Calculated properties

crystal & symmetry & case & theory & result \\
\hline
Ge3SSeTe & P3m1 & sheet, 3 layers & rev-vdW-DF2 & mean distance to the nearest neighbour 2.651 Å; height between the outermost atoms 30.18 Å; mean spacing of the layers 10.72 Å \\
Zr2PtCu & - & (110) film, ~9 Å thick, outermost Cu replaced by Ag & DFT-PBEsol & mean distance to the nearest neighbour 2.769 Å; height between the outermost atoms 7.393 Å; distance from a replaced site to the nearest atom of the rest of the film 2.857 Å \\